First-principles data

Compound  Case  Functional  Remark  Nb contribution to the conduction band minimum [%]  CBM spin splitting (minority − majority) [eV]
InGaZnO₄ in the R3m structure with 25% Nb occupancy of the Ga positions (dopant density 3.1×10²¹ cm⁻³)  Ga and Zn ordered into separate layers, periodic C1h impurity centers in the neutral charge state, lattice vectors from r2SCAN before doping, SOC off  LAK on r²SCAN geometries  not checked against measurements; another form is close in energy, and other methods may prefer it; dopant states pin the Fermi level, so the carrier count is an estimate  2.6  0.079